MgHf4In5(101) slab [P4/mmm, no. 123], thickness t = 12.2 Å by HISS -> work function 3.72 eV
Ta4GaTe4Se4 [F-43m, no. 216], Al-for-Ga substitution, 1 out of 4 by DFT-r2SCAN -> cell parameter a 10.96 angstrom, average nearest-neighbor distance at the 4-coordinate dopant site 2.581 angstrom, lattice volume change on a per-atom basis 0.122 %
Hf2Ni3Cu4(001) slab [C2/m, no. 12], thickness t = 6.0 Å by DFT-HSE06 (remark: doubtful: it includes the strain energy of another functional's geometry) -> surface energy γ 1.64 J m-2
MgSc3N [P1, no. 1], O-for-N substitution (site 2 of 2), 1 out of 6 by MACE-MPA-0 (machine-learned potential) -> substitution energy E_sub -2.28 eV
MgZrZn2, (110)-oriented slab, ≈12-Å-thick layer by DFT (LDA) -> density of electronic states g(E) within roughly 0.2 eV on either side of the Fermi level 0.560 states/eV per atom
Cr4Al(110) slab [I4/m, no. 87], thickness t = 9.0 Å by PET-OMat-S (machine-learned potential) -> surface energy γ 3.28 J m-2
CaFeO2 [P4/mmm] by DFT-PBEsol -> theoretical energy band gap 0.00 eV
CoPd12In3 [P4/mmm, no. 123], neutral Pd-site vacancy (site 3 of 5), periodic cell with 32 atoms by DFT-PBEsol -> density of electronic states g(E) within roughly 0.4 eV on either side of the Fermi level 0.903 states/eV per atom, spin polarization around the Fermi energy -21.04 %, net spin magnetic moment per cell 5.99 μB, maximum local spin moment 2.063 μB
Zr2VC [P63/mmc], (11-20) surface, 4.8 Å film by PBEsol+DMFT -> largest long-lived d-shell local moment in the paramagnetic state 1.038 μB, highest instantaneous on-site magnetic moment of the d electrons 2.242 μB, mass enhancement factor 1.279
hP12-WB2, F-for-B substitution (site 3 of 3), 1 out of 32 by DFT-r2SCAN -> density of electronic states g(E) within roughly 0.4 eV on either side of the Fermi level 0.248 states/eV per atom
Ba2SrLu4O9 [R32, no. 155] by DFT-r2SCAN -> heat of formation -3.50 eV per atom
MgPd4As2 [P1, no. 1], neutral Pd interstitial, periodic cell with 28 atoms by rev-vdW-DF2 -> density of electronic states g(E) within roughly 0.4 eV on either side of the Fermi level 0.364 states/eV per atom